Computed values

According to r²SCAN+rVV10, C7H6CuN4 (space group Cmcm) has a bulk modulus of 26 GPa.
According to r²SCAN+U, ganomalite (Ca₅Pb₉MnSi₉O₃₃) has a bulk modulus of 48 GPa.
At the r²SCAN+rVV10 level, C12H14CuN4O4 (space group P21) shows a bulk modulus of 15 GPa.
According to r²SCAN, L12 LuGa₃ has a bulk modulus of 77 GPa.
According to r²SCAN+rVV10, CaBi₂O(BO₃)₂ (space group Pnma, orthorhombic) has a bulk modulus of 61 GPa.
At the r²SCAN+U level, Cs2NaMnF6 (space group I4/mmm) shows a bulk modulus of 41 GPa.
According to r²SCAN, BaCo2S3 (space group Cmcm) has a bulk modulus of 38 GPa.
According to r²SCAN, Ru2Ge3 (space group Pbcn) has a bulk modulus of 185 GPa.
At the r²SCAN+U level, Cu3Mn2O8 (space group P-1) shows a bulk modulus of 77 GPa.
At the r²SCAN+rVV10 level, C₈H₅BrO₄ (space group P1̄, triclinic) shows a bulk modulus of 19 GPa.
At the r²SCAN+rVV10 level, PbSe2 (space group I4/mcm) shows a bulk modulus of 54 GPa.
According to r²SCAN, Ca₂MgPt₃Ga₄ (space group P4̄m2, tetragonal) has a bulk modulus of 95 GPa.
At the r²SCAN level, Nb₂MnAl₃ (space group P6₃/mmc, hexagonal) shows a bulk modulus of 147 GPa.
At the r²SCAN level, Eu₂SiS₄ (space group P2₁/m, monoclinic) shows a bulk modulus of 40 GPa.
At the r²SCAN level, Ca2AgZn (space group P21/m) shows a bulk modulus of 36 GPa.
According to r²SCAN, Y11Al2Ge8 (space group I4/mmm) has a bulk modulus of 76 GPa.
At the r²SCAN+U level, NiAu2F8 (space group P21/c) shows a bulk modulus of 27 GPa.
At the r²SCAN level, Ti6NiTe2 (space group P-62m) shows a bulk modulus of 129 GPa.
According to r²SCAN, Rb₂BaP₄O₁₂ (space group I4̄, tetragonal) has a bulk modulus of 23 GPa.
According to r²SCAN, Sr₂Au₃Zn₄Ga (space group P4̄m2, tetragonal) has a bulk modulus of 69 GPa.
At the r²SCAN level, Ba₃Mg₂In (space group Cmmm, orthorhombic) shows a bulk modulus of 19 GPa.
At the r²SCAN level, Rb3AuPb4 (space group Pmmn) shows a bulk modulus of 14 GPa.
According to r²SCAN+rVV10, C₃H₄BrN₃O₃Pb (space group Pna2₁, orthorhombic) has a bulk modulus of 26 GPa.
At the r²SCAN level, HfZrCu₂Sn₄ (space group P4mm, tetragonal) shows a bulk modulus of 103 GPa.
According to r²SCAN, Ni12Sn3Si (space group P4/mmm) has a bulk modulus of 197 GPa.
When CdCO3 (R-3c) is measured, the bulk modulus is 97 GPa. According to r²SCAN, calcite-type CdCO₃ has a bulk modulus of 106 GPa.
According to r²SCAN+U, NiScO(BO₃) (space group Pmc2₁, orthorhombic) has a bulk modulus of 163 GPa.
According to r²SCAN, EuFe2Al8 (space group Pbam) has a bulk modulus of 91 GPa.
According to r²SCAN, Sc₃Ni₆Al₂ (space group Im3̄m, cubic) has a bulk modulus of 124 GPa.
According to r²SCAN, Sr2NiRuIn4 (space group Amm2) has a bulk modulus of 52 GPa.
At the r²SCAN level, TiIrAl₅ (space group P4/mmm, tetragonal) shows a bulk modulus of 128 GPa.
At the r²SCAN level, Ge₃P₄ (space group P4̄3m, cubic) shows a bulk modulus of 64 GPa.